Calculated properties

O_i near the a-ZrO2/a-Al2O3 interface (in amorphous ZrO2, 2.7 Å away from interface 1, relaxed coordination 1 × Al + 1 × O in charge state +2 and 3 × Al in charge state -2) was studied in HSE (remark: one site in one model; its depth differs with its charge; this method missed its lab check), where its isotropic O-17 hyperfine coupling constant of the atom with the largest spin density, charge state -1 equals -58.1 MHz.
Within HSE, In-deficient site (V_In) with added H close to the a-HfO2/a-In2O3 interface (a-In2O3 side of interface 1, d = 0.8 Å) (remark: one site in one model; this method missed its lab check) is found to have an isotropic O-17 hyperfine coupling constant of the atom with the largest spin density, charge state +3 of -49.7 MHz.